DFT results

Q: What does DFT-PBEsol give for ordered Sn0.5Ge0.5O2 in Cmmm, no. 65 (under uniaxial strain of +2.4% in the [010] direction)?
A: The a-axis lattice constant is 6.476 angstrom, the b-axis lattice constant is 6.718 angstrom, the unit cell dimension c is 3.032 angstrom, the mass per unit volume is 6.428 g/cm3, the mean NN distance is 1.938 angstrom and the minimum first-shell distance around Ge is 1.901 angstrom.

Task: estimate the PET-MAD-S 1.6 (machine-learned potential) result for TaVCN in P4/mmm, no. 123.
Answer: lowest optical-branch frequency at the BZ center (negative for an imaginary mode) -171.0 cm^-1

Task: estimate the MACE-MPA-0 (machine-learned potential) result for Sc3GaO6 in R-3, no. 148.
Answer: energy per atom referenced to the R3 atomic arrangement -1.301 meV per atom

Task: estimate the r2SCAN0 result for wurtzite aluminum monophosphide in P63mc, no. 186.
Answer: computed band-gap energy 3.6 eV
In the lab, AlP (F-43m) shows a band gap of 2.45 eV (300 K).

Task: estimate the BLYP result for Ta3SbO10 in Pm, no. 6 (remark: doubtful: it includes the strain energy of another functional's geometry).
Answer: formation energy -2.5 eV per atom

Task: estimate the DFT (LDA) result for ordered Hf0.25Zr0.75O2 in Pmm2, no. 25 (-1% biaxial strain parallel to (100)).
Answer: computed E_g (direct) 4.026 eV

Q: What does DFT-PBE give for Hf2TiCrN4 in P2/m, no. 10 (+1.5% (100) biaxial strain, out-of-plane dimension fixed)?
A: The electronic density of states near the Fermi level (within about 0.4 eV) is 0.440 states/eV per atom, the largest single-site spin moment (m_max) is 1.791 μB, the strain energy per atom is 8.531 meV per atom and the avg. in-plane stress (+ = tension) is 8.400 GPa.

Q: What does DFT (r2SCAN) give for a sheet of NbW3Se8 (on the lattice of NbW3S8)?
A: The electronic density of states near the Fermi level (within about 0.2 eV) is 0.395 states/eV per atom.

Q: What does DFT (LDA) give for ilmenite-type zinc metagermanate in R-3, no. 148 (4.5 GPa)?
A: The mean atomic volume is 10 Å³ per atom.

Q: What does MACE-MPA-0 (machine-learned potential) give for NbMo in R-3m, no. 166?
A: The C11 is 285.8 GPa, the C12 is 167.9 GPa, the C13 is 141.7 GPa, the C33 is 344.4 GPa and the C44 is 8.56 GPa.

Q: What does DFT-PBE give for MgZnGeO4 in I212121, no. 24?
A: The formation energy is -1.9 eV per atom.

Task: estimate the DFT-PBEsol result for Ca2PbHfO6 in I4/m, no. 87.
Answer: electron effective mass 0.41 m₀

Task: estimate the DFT-PBEsol result for ordered Hf0.5Zr0.5N in C2/m, no. 12 (lattice parameters set to HfTiN2 values).
Answer: electronic density of states near the Fermi level (within about 0.4 eV) 0.275 states/eV per atom

Q: What does SevenNet-l3i5 (machine-learned potential) give for ordered ZnS0.5Se0.5 in P63mc, no. 186?
A: The mean atomic volume is 22 Å³ per atom.

Q: What does PET-OMat-S (machine-learned potential) give for KCo2Hg9 in P6/mmm, no. 191 (under uniaxial strain of +1% in the [1-100] direction)?
A: The mean atomic volume is 25 Å³ per atom.

Task: estimate the DFT-PBEsol result for ordered Sn0.5Ge0.5 in P3m1, no. 156 (-2% biaxial strain parallel to (0001)).
Answer: mean atomic volume 28 Å³ per atom